Computed values

We ran r2SCAN with semicore states on an O atom (bonded to 1 In, 2 Ga and 1 Zn at 1.99 to 2.25 Å) in amorphous multicomponent oxide with In, Ga and Zn cations in a mole ratio of 3:1:2 (defect-free quenched configuration #7) (remark: such values missed their lab check; a learned potential made the glass; the sign means little, as η is near 1) and found that its C_Q (e²qQ/h) of ¹⁷O is -3.20 MHz.
We ran r2SCAN+rVV10 on a capacitor at V = 0 (film: wurtzite GaN (0001), both electrodes: NbN (111) with Nb termination) (8 cation planes across the film, misfit taken up by straining the rock-salt NbN, single-domain configuration) (remark: not checked against measurements; an interface reacted; a band edge is near the Fermi level in r2SCAN+rVV10, so carriers may spill into the film) and found that its normalized out-of-plane polarization P/P_bulk in the middle of the film is 99 %.
We ran ωB97M-V//ωB97X-D3(BJ) on gas-phase fragmentation of the NiCl₂(NH₃)⁻ anion to Cl⁻ and neutral NiCl(NH₃) (remark: not checked against measurements) and found that its energy change on dissociation at 0 K is 1.58 eV.
When a surface O atom (bonded to 3 Hf, and to Si of the adsorbate; 0.9 Å below the adsorbate-free surface's top heavy atom) beside reacted Si2Cl6 (split into Cl5Si2 (on Hf and O) and Cl (on Hf)) on surface-hydroxylated m-HfO₂(1̄11) (2.3 OH_t and 2.3 OH_br per nm²) (adsorbed at a surface density of 0.76 × 10¹⁴ per cm²) is calculated with r2SCAN ΔSCF on r2SCAN+rVV10 geometries (remark: its lab check passed, but had no case like this; other products may be lower), the O 1s XPS binding energy referred to the vacuum level of the surface before adsorption and calibrated to a single measured peak is 535.97 eV, the XPS chemical shift of O 1s from the substrate component is 0.76 eV, the O 1s BE shift from the substrate line (initial-state part only) is 0.66 eV and the final-state contribution to the O 1s core-level shift relative to the substrate peak is 0.10 eV.